DFT results

Within GGA-PBEsol, the band of the O-H stretch of hydrogen-bonded OH bonded to Hf and Si (one mode per cell) at the reacting site after the step O-H* + HfCl4 → O-HfCl3* + HCl on 4H-SiC(0001) slab with one OH adsorbed on every first-layer Si atom (lateral cell size 1.0 nm²) (remark: an idealized termination; the product may have lower forms) is found to have a harmonic wavenumber of 3275 cm-1.
The band of the Si-O stretch of OH bonded to Si (mixed with the motion of the slab's own bonds; one mode per cell) at the reacting site after the step O-MoCl3(OH)* + H2O → O-MoCl2(OH)2* + HCl (earlier: MoCl5 binds at O-H and loses Cl as HCl, then H2O replaces the grafted group's Cl with OH, releasing HCl) on (101) surface of α-cristobalite SiO2 with 4.9 Q³ silanols/nm² (lateral cell size 1.6 nm²) was studied in GGA-PBEsol (remark: such values missed their lab check in r2SCAN+rVV10; the product may have lower forms), where its harmonic wavenumber equals 920 cm-1.
The band of the O-H stretch of OH bonded to two Zr (4 modes per cell) on hydroxylated (001) face of monoclinic-phase ZrO2 with bridge-bonded OH at an areal density of 7.5 nm⁻² (lateral cell size 1.1 nm²) was studied in HSE06-D3(BJ) (remark: such values missed their lab check in r2SCAN+rVV10), where its harmonic wavenumber (intensity-weighted mean) equals 3878 cm-1.
Within r²SCAN+rVV10, the band of the O-C stretch of CH bonded to two C and O (mixed with the C-C stretch of CH3 bonded to C; rock of CH3 bonded to C; one mode per cell) at the reacting site after the step AlMe2(OiPr) → AlMe(OiPr)* + Me* on clean Ru(0001) (lateral cell size 1.0 nm²) (remark: such values missed their lab check in r2SCAN+rVV10; the product may have lower forms) is found to have a harmonic wavenumber of 953 cm-1 and a harmonic wavenumber with D in place of H of 824 cm-1.
The band of the symmetric Rh-Si stretch of SiH bonded to three Rh (one mode per cell) at the reacting site before the step SiH3* → SiH2* + H* (earlier: SiH4 dissociates at its bond to H) on clean Rh(111) (lateral cell size 1.0 nm²) was studied in GGA-PBEsol (remark: such values missed their lab check in r2SCAN+rVV10; two H had left the Si atom beforehand, which the equation doesn't show), where its harmonic wavenumber equals 441 cm-1.
The band of the wag of GeH2 bonded to Ge (mixed with the rock of GeH2 bonded to Ge; the lower in wavenumber of 2 such; one mode per cell) at the reacting site after the step Ge2H6(g) → Ge2H5* + H* (at the two atoms of one dimer (bare Si and bare Ge)) on bare silicon (001) surface with a 2×1 reconstruction (lateral cell size 2.4 nm²) was studied in r²SCAN+rVV10 (remark: the product may have lower forms), where its harmonic wavenumber equals 482 cm-1 and its harmonic wavenumber with D in place of H equals 346 cm-1.
The cadmium-hydrogen pair (Cd(In)–H(i)) in zinc blende indium phosphide [No. 216] (charge 0, C3v symmetry, local vibrational mode: the highest of 3 found about its light atoms, mainly a stretch of P-H) was studied in RPBE at r²SCAN's lattice, where its harmonic wavenumber (64-site cell, one k-point) equals 2376 cm-1.
Within HSE06 at r²SCAN's lattice, the yttrium-nitrogen pair (Y(Al)–N(i)) in wurtzite aluminum nitride [No. 186] (charge +3, C1 symmetry, local vibrational mode: the highest of 2, mainly a stretch of N-N) (remark: the structure may be metastable in r2SCAN) is found to have a harmonic wavenumber of 1602 cm-1.
Within r²SCAN, the carbon-carbon pair (C(As)–C(As)) in cubic boron arsenide (charge 0, Cs symmetry, local vibrational mode: the 3rd highest of 12 found about its light atoms) (remark: the structure may be metastable in r2SCAN; a nearby empty level may soften the modes too much; further local modes may be missing) is found to have a harmonic wavenumber of 877 cm-1, a harmonic wavenumber (64-site cell, one k-point) of 894 cm-1 and a harmonic wavenumber (¹³C in place of ¹²C at both of the defect's C) of 857 cm-1.
Within r²SCAN+rVV10, a gain peak (mostly the antisymmetric C-H stretch of CH3 bonded to Si) in the infrared difference spectrum (after less before, reacting groups only, field normal to the surface, 20 cm-1 line width) of the step SiMe3(NMe2) → SiMe3* + NMe2* on bare InAs(110) surface (lateral cell size 1.6 nm²) (remark: the product may have lower forms) is found to have a harmonic wavenumber of 3079 cm-1.
A gain peak (mostly the bend of NH bonded to Hf and Si) in the infrared difference spectrum (after less before, reacting groups only, field normal to the surface, 20 cm-1 line width) of the step N-H* + Hf(NMe2)4 → N-Hf(NMe2)3* + HNMe2 on amorphous Si3N4 with 4.3 NH2 and 4.3 NH per nm² (1.2 nm² cell) was studied in r²SCAN+rVV10 (remark: such values missed their lab check in r2SCAN+rVV10; one small patch, and a learned potential made the glass; the product may have lower forms), where its harmonic wavenumber equals 1062 cm-1.
The band of the antisymmetric deformation of CH3 bonded to Al and Ir (the lower in wavenumber of 2 such; one mode per cell) at the reacting site before the step Cl* + AlMe2* → AlMe2Cl (earlier: AlMe2Cl monomer dissociates at its bond to Cl) on clean Ir(111) (lateral cell size 1.0 nm²) was studied in r²SCAN+rVV10 (remark: such values missed their lab check in r2SCAN+rVV10), where its harmonic wavenumber equals 1413 cm-1 and its harmonic wavenumber with D in place of H equals 1028 cm-1.